Calculated properties

Crystal  System  Method  Remark  Distance from the attacked Si to the molecule's Br [Å]
porous OSG low-k dielectric (SiCOH) with Si:CH3 = 3:2 (represented by Si27C18O45H54)  reaction Si-CH3 + HBr → Si-Br + CH4 of one molecule with one Si-CH3 bond, at one 1.84 Å bond picked for a low product, with the attacked Si bonded to 3 O and 1 C, and the leaving C to 3 H and 1 Si at angles of 110°, 111° and 111° to the bond, in the product  r²SCAN+rVV10  the glass is a bond-switching model  2.22